Computed values

## (2×1) reconstruction of clean Si(001), band of the rock of GeH2 bonded to Ge and Si (mixed with the rock of GeH2 bonded to Ge; motion of the slab's own bonds; one mode per cell) at the reacting site after the step Ge2H6(g) → Ge2H5* + H* (at neighbouring atoms of two dimers in one row (bare Si and bare Si)), 2.4 nm² cell
DFT-PBEsol results
remark: not checked against measurements; the product may have lower forms; less sure, as it couples to atoms that were held
infrared intensity (per cell, field normal to the surface): 0.0 km/mol

## a-SiO₂ with 4.1 surface OH sites per nm², band of the bend of CH bonded to two C (mixed with the C-C stretch of CH bonded to two C; the highest in wavenumber of 6 such; one mode per cell) at the reacting site after the step O-H* + SiPh(OMe)3 → O-SiPh(OMe)2* + MeOH, 1.5 nm² cell
DFT-PBEsol results
remark: not checked against measurements; one small patch, and a learned potential made the glass; the product may have lower forms; rough, from few k-points
infrared intensity (per cell, summed over both in-plane directions): 1.1 km/mol